Simulation summary

Task: estimate the PBE0-D3(BJ)//ωB97X-D3(BJ) result for the gas-phase oxidative addition Rh(C2H4)(acac) + GeH4 → RhH(C2H4)(GeH3)(acac) (acac: acetylacetonate) (remark: the same calculation in ωB97M-V missed its lab check on transition metals' reaction enthalpies; the bond is only partly broken in the product).
Answer: enthalpy of reaction at 298 K -147.3 kJ mol⁻¹

Task: estimate the r²SCAN-D4//ωB97X-D3(BJ) result for the gas-phase oxidative addition Rh(Me-amd)(CO)2 + HI → RhH(Me-amd)I(CO)2 (Me-amd: N,N'-dimethylacetamidinate) (remark: the same calculation in ωB97M-V missed its lab check on transition metals' reaction enthalpies; the path may end in a higher isomer of the product).
Answer: enthalpy of reaction at 298 K -67.1 kJ mol⁻¹

Q: What does CCSD(T)//ωB97X-D3(BJ) give for the gas-phase ligand exchange Co(CH2CHCH2)(CO)3 + BCl3 → CoCl(CO)3 + BCl2CH2CHCH2 (remark: not checked against measurements; a large T1 diagnostic)?
A: The enthalpy of reaction at 298 K is 59.4 kJ mol⁻¹.

Q: What does PW6B95-D3(BJ)//ωB97X-D3(BJ) give for the gas-phase protolysis MoH2Cp2 + H2O2 → MoH(OOH)Cp2 + H2 (remark: the same calculation in ωB97M-V missed its lab check on transition metals' reaction enthalpies)?
A: The enthalpy of reaction at 298 K is -9.7 kJ mol⁻¹.

Task: estimate the ωB97M-V//ωB97X-D3(BJ) result for the abstraction reaction Cu(iPr-amd) + Cl -> Cu(CH3CH(CH3)NC(CH2)NCH(CH3)CH3) + HCl (gas phase) (iPr-amd: N,N'-diisopropylacetamidinate) (remark: this method missed its lab check on transition metals' reaction enthalpies).
Answer: enthalpy of reaction at 298 K -26.8 kJ mol⁻¹, ΔG of reaction at 100 °C and 1 bar -35.2 kJ mol⁻¹, ΔG of reaction at 200 °C and 1 bar -37.7 kJ mol⁻¹, ΔG of reaction at 300 °C and 1 bar -40.3 kJ mol⁻¹ and ΔG of reaction at 400 °C and 1 bar -43.0 kJ mol⁻¹

Q: What does r²SCAN-D4//ωB97X-D3(BJ) give for the gas-phase protolysis Ru(CH3)Cp(CO)2 + CH3CH2OH → Ru(CH3CH2O)Cp(CO)2 + CH4 (remark: the same calculation in ωB97M-V missed its lab check on transition metals' reaction enthalpies)?
A: The enthalpy of reaction at 298 K is -9.2 kJ mol⁻¹.

Q: What does CCSD(T)//ωB97X-D3(BJ) give for the gas-phase oxidative addition RuCl2(CO)2 + H2O → RuH(OH)Cl2(CO)2 (remark: the same calculation in ωB97M-V missed its lab check on transition metals' reaction enthalpies)?
A: The enthalpy of reaction at 298 K is 82.8 kJ mol⁻¹.

Task: estimate the r²SCAN-D4//ωB97X-D3(BJ) result for the gas-phase protolysis Rh(EtCp)(cod) + HCl → Rh(cod)Cl + EtCpH (EtCpH: 1-ethylcyclopentadiene, cod: 1,5-cyclooctadiene) (remark: the same calculation in ωB97M-V missed its lab check on transition metals' reaction enthalpies).
Answer: enthalpy of reaction at 298 K 75.1 kJ mol⁻¹

Task: estimate the PBE0-D3(BJ)//ωB97X-D3(BJ) result for the gas-phase addition Mo((CH3)3CN)2Cl2 + CH3OH → Mo((CH3)3CNH)((CH3)3CN)(CH3O)Cl2 (remark: not checked against measurements).
Answer: enthalpy of reaction at 298 K -52.3 kJ mol⁻¹

Q: What does PBE0-D3(BJ)//ωB97X-D3(BJ) give for the gas-phase oxygen transfer RhH(PF3)3 + N2O → RhH(O)(PF3)3 + N2 (remark: the same calculation in ωB97M-V missed its lab check on transition metals' reaction enthalpies; a species has a lower, rearranged form; a species is a high-lying triplet, not what would really form)?
A: The enthalpy of reaction at 298 K is 30.1 kJ mol⁻¹.

Q: What does ωB97M-V//ωB97X-D3(BJ) give for the ligand-exchange channel of the gas-phase VCl4 + SiH3N(CH3)2 reaction leading to V(N(CH3)2)Cl3 + SiH3Cl (remark: not checked against measurements)?
A: The enthalpy of reaction at 298 K is -58.1 kJ mol⁻¹, the ΔG of reaction at 100 °C and 1 bar is -59.8 kJ mol⁻¹, the ΔG of reaction at 200 °C and 1 bar is -60.0 kJ mol⁻¹, the ΔG of reaction at 300 °C and 1 bar is -60.2 kJ mol⁻¹ and the ΔG of reaction at 400 °C and 1 bar is -60.4 kJ mol⁻¹.

Q: What does ωB97M-V//ωB97X-D3(BJ) give for the gas-phase proton-transfer reaction SiCl3OH + H2O → SiCl2(OH)2 + HCl?
A: The enthalpy of reaction at 298 K is -21.9 kJ mol⁻¹, the ΔG of reaction at 100 °C and 1 bar is -20.9 kJ mol⁻¹, the ΔG of reaction at 200 °C and 1 bar is -20.6 kJ mol⁻¹, the ΔG of reaction at 300 °C and 1 bar is -20.5 kJ mol⁻¹ and the ΔG of reaction at 400 °C and 1 bar is -20.5 kJ mol⁻¹.

Q: What does r²SCAN-D4//ωB97X-D3(BJ) give for the gas-phase formation of Ti(C2H5)Cl3 and Al(C2H5)2(CH3) from Ti(CH3)Cl3 and Al(C2H5)3 via ligand exchange (remark: not checked against measurements)?
A: The enthalpy of reaction at 298 K is -14.8 kJ mol⁻¹.

Q: What does PW6B95-D3(BJ)//ωB97X-D3(BJ) give for the gas-phase oxidative addition Rh(C2H4)Cp + HF → RhH(C2H4)CpF (remark: the same calculation in ωB97M-V missed its lab check on transition metals' reaction enthalpies)?
A: The enthalpy of reaction at 298 K is -44.2 kJ mol⁻¹.

Task: estimate the PW6B95-D3(BJ)//ωB97X-D3(BJ) result for the gas-phase protolysis SiI3CH3 + HI → SiI4 + CH4.
Answer: enthalpy of reaction at 298 K -65.5 kJ mol⁻¹

Q: What does ωB97M-V//ωB97X-D3(BJ) give for the gas-phase protolysis AlCl3 + CH3SH → Al(CH3S)Cl2 + HCl?
A: The enthalpy of reaction at 298 K is 46.8 kJ mol⁻¹, the ΔG of reaction at 100 °C and 1 bar is 49.4 kJ mol⁻¹, the ΔG of reaction at 200 °C and 1 bar is 50.6 kJ mol⁻¹, the ΔG of reaction at 300 °C and 1 bar is 51.9 kJ mol⁻¹ and the ΔG of reaction at 400 °C and 1 bar is 53.2 kJ mol⁻¹.

Task: estimate the ωB97M-V//ωB97X-D3(BJ) result for the gas-phase proton-transfer reaction SiHClI2 + HCl → SiCl2I2 + H2.
Answer: enthalpy of reaction at 298 K -74.5 kJ mol⁻¹, ΔG of reaction at 100 °C and 1 bar -61.8 kJ mol⁻¹, ΔG of reaction at 200 °C and 1 bar -58.7 kJ mol⁻¹, ΔG of reaction at 300 °C and 1 bar -55.7 kJ mol⁻¹ and ΔG of reaction at 400 °C and 1 bar -52.9 kJ mol⁻¹

Task: estimate the ωB97M-V//ωB97X-D3(BJ) result for the gas-phase reaction Hf(CH3O)(MeCp)2(CH3) + Si(O)(OSiH3)2 → Hf(OSi(CH3)(OSiH3)2)(CH3O)(MeCp)2 (second reactant: a molecular model of a silanone, which is an Si=O; surface modeled: silica) (remark: not checked against measurements).
Answer: enthalpy of reaction at 298 K -394.1 kJ mol⁻¹, ΔG of reaction at 100 °C and 1 bar -314.3 kJ mol⁻¹, ΔG of reaction at 200 °C and 1 bar -292.8 kJ mol⁻¹, ΔG of reaction at 300 °C and 1 bar -271.4 kJ mol⁻¹ and ΔG of reaction at 400 °C and 1 bar -250.1 kJ mol⁻¹

Q: What does optB88-vdW//PBE0-D3(BJ) give for the gas-phase reaction Zn(C2H5)2 → Zn(C2H5) + C2H5 (remark: not checked against measurements)?
A: The reaction enthalpy at 298 K is 250.6 kJ mol⁻¹.

Q: What does PBE0-D3(BJ)//ωB97X-D3(BJ) give for the gas-phase oxidative addition of H2O to Mo(CH2CHCHCH2)2 to form MoH(CH2CHCHCH2)2(OH) (remark: the same calculation in ωB97M-V missed its lab check on transition metals' reaction enthalpies)?
A: The enthalpy of reaction at 298 K is -97.1 kJ mol⁻¹.

Q: What does PW6B95-D3(BJ)//ωB97X-D3(BJ) give for the gas-phase addition of NH3 to RuOF4 to form Ru(NH2)(OH)F4 (remark: not checked against measurements; spin-contaminated)?
A: The enthalpy of reaction at 298 K is -24.9 kJ mol⁻¹.

Task: estimate the CCSD(T)//ωB97X-D3(BJ) result for the gas-phase formation of Rh(CH3)(CO)2 and In(CH3)2Cl from RhCl(CO)2 and In(CH3)3 via ligand exchange (remark: not checked against measurements).
Answer: enthalpy of reaction at 298 K -20.9 kJ mol⁻¹

Q: What does PW6B95-D3(BJ)//ωB97X-D3(BJ) give for the gas-phase reaction Ru(C2H5)Cp(CO)2 + C6H5OH → Ru(OC6H5)Cp(CO)2 + C2H6 (second reactant: a molecular model of a phenolic hydroxyl; surface modeled: an oxidised carbon mask, or a resist) (remark: not checked against measurements)?
A: The enthalpy of reaction at 298 K is -15.8 kJ mol⁻¹.

Task: estimate the rev-vdW-DF2//PBE0-D3(BJ) result for the gas-phase reaction CH3CH2NH2 → C2H4 + NH3.
Answer: reaction enthalpy at 298 K 61.7 kJ mol⁻¹

Task: estimate the r²SCAN-D4//ωB97X-D3(BJ) result for the gas-phase reaction Si(CH3)2(N(CH3)2)(OH) + H2O → Si(CH3)(N(CH3)2)(OH)2 + CH4.
Answer: enthalpy of reaction at 298 K -120.2 kJ mol⁻¹

Task: estimate the r²SCAN-D4//ωB97X-D3(BJ) result for the gas-phase proton-transfer reaction B(CH3)3 + CH3SH → B(CH3)2(SCH3) + CH4.
Answer: enthalpy of reaction at 298 K -94.8 kJ mol⁻¹

Q: What does r²SCAN-D4//ωB97X-D3(BJ) give for the gas-phase addition of H2S to WOCl4 to form W(OH)(SH)Cl4 (remark: not checked against measurements)?
A: The enthalpy of reaction at 298 K is 39.2 kJ mol⁻¹.

Q: What does r²SCAN-D4//ωB97X-D3(BJ) give for the gas-phase oxidative addition MoI4 + Si2H6 → Mo(SiH3)2I4 (remark: the same calculation in ωB97M-V missed its lab check on transition metals' reaction enthalpies; a species has a lower, rearranged form)?
A: The enthalpy of reaction at 298 K is 123.0 kJ mol⁻¹.

Task: estimate the r²SCAN-D4//ωB97X-D3(BJ) result for the gas-phase formation of W(CH3)5Cl and SiH2ClCH3 from W(CH3)6 and SiH2Cl2 via ligand exchange (remark: not checked against measurements).
Answer: enthalpy of reaction at 298 K -70.9 kJ mol⁻¹

Q: What does ωB97M-V//ωB97X-D3(BJ) give for the gas-phase protolysis Co(acac)2 + H2O2 → Co(acac)(OOH) + Hacac (Hacac: acetylacetone (enol), acac: acetylacetonate) (remark: this method missed its lab check on transition metals' reaction enthalpies)?
A: The enthalpy of reaction at 298 K is 102.0 kJ mol⁻¹, the ΔG of reaction at 100 °C and 1 bar is 86.9 kJ mol⁻¹, the ΔG of reaction at 200 °C and 1 bar is 82.8 kJ mol⁻¹, the ΔG of reaction at 300 °C and 1 bar is 78.6 kJ mol⁻¹ and the ΔG of reaction at 400 °C and 1 bar is 74.5 kJ mol⁻¹.

Q: What does PW6B95-D3(BJ)//ωB97X-D3(BJ) give for the gas-phase formation of WH4Cl2 and BH2Cl from WH3Cl3 and BH3 via ligand exchange (remark: not checked against measurements)?
A: The enthalpy of reaction at 298 K is 9.2 kJ mol⁻¹.

Task: estimate the PW6B95-D3(BJ)//ωB97X-D3(BJ) result for TiF4 + GeH2 → Ti(GeH2F)F3 (insertion, gas phase) (remark: the same calculation in ωB97M-V missed its lab check on transition metals' reaction enthalpies; the bond is only partly broken in the product).
Answer: enthalpy of reaction at 298 K -50.4 kJ mol⁻¹